We ran dielectric-dependent range-separated hybrid r2SCAN on the O adatom defect in free-standing monolayer SnO (remark: such values missed their lab check) and found that its (2+/0) transition level above the valence band is 1.41 eV, its (2+/0) transition level below the conduction band is 4.21 eV, its defect level ε(+2/0) with respect to the vacuum level is -5.65 eV, its (0/2-) transition level above the valence band is 3.37 eV, its (0/2-) transition level below the conduction band is 2.25 eV and its defect level ε(0/-2) with respect to the vacuum level is -3.68 eV.

We ran B2GP-PLYP-D3(BJ)//ωB97X-D3(BJ) on the gas-phase dissociative electron attachment e⁻ + GeH2Me2 → GeH2Me + CH3⁻ (remark: not checked against measurements) and found that its thermochemical onset at 0 K is 3.38 eV.

We ran PW6B95-D3(BJ)//ωB97X-D3(BJ) on the gas-phase reaction MoF6 + C6H5OH → Mo(OC6H5)F5 + HF (second reactant: a molecular model of a phenolic hydroxyl; surface modeled: an oxidised carbon mask, or a resist) (remark: not checked against measurements) and found that its molar reaction enthalpy Δ_rH at T = 298 K is -33.9 kJ mol⁻¹.

When interstitial H in amorphous In-Zn oxide (In:Zn = 1:2) (charge -1, as a hydroxyl whose O is bonded to Zn at 1.97 Å, Zn at 2.13 Å, In at 2.41 Å, with the next O 2.23 Å from H) is calculated with r2SCAN (remark: a learned potential made the glass; this method's wavenumbers just missed their lab check), the O-H stretching mode frequency (harmonic) is 3619 cm^-1, the O–H bond length is 0.972 angstrom and the Bader atomic charge of H is 0.57 e.